{"compound": "LaTlSe2", "space_group": "P63/mmc", "method": "DFT-PBEsol", "elastic Debye temperature [K]": 177.3}